DFT results

compound, symmetry, case, method, atomic volume [Å^3/atom]
B4PAsSb2, Pmm2, pressure: 2 GPa, PET-MAD-S 1.6 (machine-learned potential), 15.0
beta-indium monoselenide, -, -, rVV10, 30.9